Simulation summary

TiAu$_4$ intermetallic (No. 12), Ni-for-Ti substitution, substituted fraction x = 1/6 | hybrid DFT (HSE06) | density of states within about 0.4 eV of the Fermi level 0.332 states/eV per atom